According to r2SCAN+U, Ac2MnVO6 (C2/m, no. 12) has a density of 8.38 g/cm³ and an energy above competing phases of 6 meV/atom.

At the r2SCAN+rVV10 level, AgPdO2 (P2/m, no. 10) shows a density of 7.86 g/cm³ and a cohesive energy of 3.79 eV/atom.

According to DFT (r2SCAN), LiSiBO4 (I-4, no. 82) has a density of 2.78 g/cm³, an energy above competing phases of 65 meV/atom and a cohesive energy of 6.11 eV/atom.

According to r2SCAN+rVV10, Hg2GeS4 (I-4, no. 82) has a density of 6.13 g/cm³, an energy above competing phases of 5 meV/atom and a cohesive energy of 2.85 eV/atom.

According to DFT (r2SCAN), KMnCrTe2 (I-4m2, no. 119) has a density of 4.61 g/cm³, an energy above competing phases of 21 meV/atom and a cohesive energy of 3.17 eV/atom.

At the DFT (r2SCAN) level, layered LiVO2 (R-3m) shows a density of 4.25 g/cm³, an energy above competing phases of 32 meV/atom and a cohesive energy of 5.53 eV/atom. Experimentally, it has a density of 4.4 g/cm³.

According to DFT (PBE), W3BP2 (Fdd2, no. 43) has a density of 12.76 g/cm³, an energy above competing phases of 82 meV/atom, a cohesive energy of 6.72 eV/atom and a states at Fermi level of 0.37 per eV per atom.

According to DFT (r2SCAN), IrPt2B2 (P63/mmc, no. 194) has a density of 16.67 g/cm³, an energy above competing phases of 59 meV/atom, a cohesive energy of 6.39 eV/atom and a states at Fermi level of 0.38 per eV per atom.

According to DFT (r2SCAN), KBa2Nb3O10 (I4mm) has a density of 5.30 g/cm³, an energy above competing phases of 119 meV/atom and a cohesive energy of 6.23 eV/atom.

According to r2SCAN+D4, CuAlCl4 (P-42c) has a density of 2.71 g/cm³ and an energy above competing phases of 1 meV/atom.

At the r2SCAN+U level, Co3F8 (P-1, no. 2) shows a density of 4.02 g/cm³ and an energy above competing phases of 29 meV/atom.

At the DFT (PBE) level, PbGaB2O5F (Pmn21, no. 31) shows a density of 5.07 g/cm³, an energy above competing phases of 49 meV/atom and a cohesive energy of 5.58 eV/atom.

At the DFT (PBE) level, Lu4Pt3Ge2 (P-62m, no. 189) shows a density of 13.08 g/cm³, an energy above competing phases of 145 meV/atom, a cohesive energy of 5.48 eV/atom and a states at Fermi level of 0.49 per eV per atom.

At the r2SCAN+U level, MnCrO4 (P2/c, no. 13) shows a density of 5.10 g/cm³, an energy above competing phases of 46 meV/atom and a states at Fermi level of 0.10 per eV per atom.

According to DFT (r2SCAN), CoMnS2 (I-42d, no. 122) has a density of 3.80 g/cm³ and a cohesive energy of 4.27 eV/atom.

According to DFT (PBE), NbWNi2B2 (Pmn21, no. 31) has a density of 10.72 g/cm³, an energy above competing phases of 7 meV/atom, a cohesive energy of 6.72 eV/atom and a states at Fermi level of 0.53 per eV per atom.

At the r2SCAN+rVV10 level, TiVF6 (R-3, no. 148) shows a density of 3.48 g/cm³, an energy above competing phases of -43 meV/atom and a cohesive energy of 5.43 eV/atom.

At the r2SCAN+rVV10 level, KCuSe (Cmcm, no. 63) shows a density of 3.77 g/cm³ and a cohesive energy of 3.32 eV/atom.

At the DFT (r2SCAN) level, Mg5BeSb2N2 (P4/mmm, no. 123) shows a density of 4.27 g/cm³, an energy above competing phases of 171 meV/atom and a cohesive energy of 3.34 eV/atom.

At the DFT (PBE) level, GdLu3O6 (R3, no. 146) shows a density of 9.03 g/cm³, an energy above competing phases of 49 meV/atom and a cohesive energy of 6.95 eV/atom.

According to DFT (r2SCAN), HfRhIr (Pnma, no. 62) has a density of 16.47 g/cm³, an energy above competing phases of 69 meV/atom, a cohesive energy of 7.15 eV/atom and a states at Fermi level of 0.63 per eV per atom.

According to DFT (r2SCAN), NiFe3V2O8 (C2/m, no. 12) has a density of 5.21 g/cm³, an energy above competing phases of 14 meV/atom, a cohesive energy of 5.57 eV/atom and a states at Fermi level of 0.19 per eV per atom.

At the DFT (PBE) level, Cu2OCl2 (I41/amd) shows a density of 3.71 g/cm³, an energy above competing phases of 16 meV/atom, a cohesive energy of 3.15 eV/atom and a states at Fermi level of 0.11 per eV per atom. Experimentally, Cu2OCl2 (Fddd) has a density of 4080 kg/m³.

At the r2SCAN+U level, Fe5V3O12 (P21, no. 4) shows a density of 4.86 g/cm³.

According to DFT (r2SCAN), Li2EuAs2 (I4/mmm, no. 139) has a density of 5.34 g/cm³, an energy above competing phases of 18 meV/atom, a cohesive energy of 3.22 eV/atom and a states at Fermi level of 0.22 per eV per atom.

At the r2SCAN+U level, Ce2Ti3O9 (P4/mmm, no. 123) shows a density of 5.38 g/cm³ and an energy above competing phases of 28 meV/atom.

At the DFT (r2SCAN) level, CrRuSbO6 (P42nm, no. 102) shows a density of 6.39 g/cm³, an energy above competing phases of 2 meV/atom and a cohesive energy of 4.96 eV/atom.

At the r2SCAN+U+rVV10 level, Cs2CrSnCl6 (I4/mmm, no. 139) shows a density of 3.67 g/cm³ and an energy above competing phases of 29 meV/atom.

At the DFT (r2SCAN) level, TiZn3Ga2 (P4/mmm) shows a density of 7.21 g/cm³, an energy above competing phases of 15 meV/atom, a cohesive energy of 2.72 eV/atom and a states at Fermi level of 0.21 per eV per atom.

According to DFT (r2SCAN), CaRhBi (I4/mmm) (no spin) has a density of 8.09 g/cm³, a cohesive energy of 3.92 eV/atom and a states at Fermi level of 0.871 per eV per atom.

At the DFT (r2SCAN) level, KSbO2 (C2/c, no. 15) shows a density of 4.25 g/cm³, an energy above competing phases of -37 meV/atom and a cohesive energy of 3.92 eV/atom.

At the r2SCAN+rVV10 level, CsAgAt2 (Cmcm, no. 63) shows a density of 6.42 g/cm³.